Calculated properties

When the (100) surface of NbRuSb in F-43m is calculated with r²SCAN+rVV10, the γ_surf is 2.47 J m-2.
When the (110) face of Pd1 Sb1 Y1 in F4̄3m, No. 216 is calculated with r²SCAN+rVV10, the γ_surf is 1.44 J m-2.
When the (112) face of Pt2 Si2 Tm1 in I4/mmm, No. 139 is calculated with r2SCAN, the γ_surf is 1.39 J m-2.
We ran r²SCAN+rVV10 on the (111) face of Li1 Mg1 Sb1 in F4̄3m, No. 216 (remark: may be polar) and found that its γ_surf is 0.65 J m-2.
When the (112) face of Pt1 Si1 Sm1 in I4₁md, No. 109 is calculated with r2SCAN, the γ_surf is 1.27 J m-2.